V2Co3Ru (Cmmm) | DFT-r2SCAN | ωp: 4.02 eV | Fermi-surface rms average of vF: 3.16 ×10⁵ m/s | product of electrical resistivity ρ and carrier mean free path λ: 10.7 ×10⁻¹⁶ Ω m² | lowest Drude plasma frequency: 3.20 eV | maximum Drude plasma frequency: 5.30 eV | figure of merit ρλ along the optimal transport axis: 6.33 ×10⁻¹⁶ Ω m²